Simulation summary

PBEsol gives the (010) surface of CaZrCo4Si4 (C2/m) (3.8 Å film) a surface formation energy of 2.26 J/m2.